Compound & Functional & Remark & Δ‡H (one step, 298 K, from separated reactants) [kJ mol⁻¹] & S(TS) − ΣS(separated reactants) at 298 K and 1 bar, one step [J/(mol K)] \\
\hline
the gas-phase reaction SiMe3(NMe2) + HF → SiMe2F(NMe2) + CH4 & PBE0-D3(BJ) & not checked against measurements; the barrier from the reactants' complex may be much higher & 118.7 & -164 \\